According to DD-RSH-CAM, Cr_i in YAG (yttrium aluminium garnet) (remark: a lower state may be missing; a charge may not be stable; the carriers may be the host's own; a further charge may be stable; this method missed its lab check) has a max. stable charge state q of 5 e.
At the DD-RSH-CAM level, Pd on Al's site in Al4Sb3As (space group P-43m) (an ordered alloy) shows a max. stable charge state q of 1 e.